Simulation summary

Bi2OS2, free-standing 2D crystal
functional: SevenNet-l3i5 (machine-learned potential)
formation energy per atom: -0.6 eV atom⁻¹